Simulation summary

When a (11-20)-oriented surface of CaCuAs [P-6m2] (6.1 Å thick) is calculated with r²SCAN, the vacuum work function is 3.70 eV.

When Sc substituting for Pt in L12 Pt3Ag [Pm-3m] (1 in 24) is calculated with r²SCAN, the a-axis lattice constant is 3.977 Å, the average distance from the impurity site to the 12 nearest atoms is 2.802 Å and the volume change per atom is 0.625 %.

We ran PBEsol on a (10-10)-oriented slab of FeCo4Pt (thickness ~10 Å, Ni replacing the outermost Co atoms) and found that its average nearest-neighbor distance ⟨d_NN⟩ is 2.339 Å, its out-of-plane distance between the outermost atoms is 9.046 Å and its nearest-neighbour separation between a substitutional atom and the host film is 2.232 Å.

We ran r²SCAN on Nb-site Au (Au_{Nb}) in lithium niobite (LiNbO2) (1 out of 8) and found that its substitution energy E_sub is 7.97 eV.

We ran mBEEF on beta-diniobium carbide and found that its near-Fermi-level density of states (DOS, window half-width ≈ 0.4 eV) is 0.454 states/eV per atom.

We ran HSE06 on a (110)-oriented surface of NbCu2Zn3 [P4/mmm] (6.0 Å thick) (remark: doubtful) and found that its near-Fermi-level density of states (DOS, window half-width ≈ 0.2 eV) is 0.567 states/eV per atom.

When CdSbAsO5 [P-1] is calculated with PBEsol, the average volume per atom is 14.2 Å^3/atom.

We ran BLYP on a (100)-oriented surface of La2Ir2Ni [Immm] (4.3 Å thick) and found that its vacuum work function is 1.78 eV.

When a (11-20)-oriented surface of SrCaRhGa [R3m] (6.4 Å thick) is calculated with r²SCAN, the average nearest-neighbor distance ⟨d_NN⟩ is 2.721 Å, the geometric slab thickness excluding atomic radii is 4.494 Å and the minimum interatomic distance is 2.358 Å.

We ran rVV10 on TaSnS2Se2 [P-1] and found that its near-Fermi-level density of states (DOS, window half-width ≈ 0.4 eV) is 0.346 states/eV per atom.

When a (111)-oriented surface of dimagnesium carbide [Fm-3m] (9.4 Å thick) is calculated with PBEsol, the γ_surf is 0.96 J m⁻².

When Zr2TaGe2 [P4/mbm] is calculated with HSE06, the heat of formation is -0.85 eV per atom.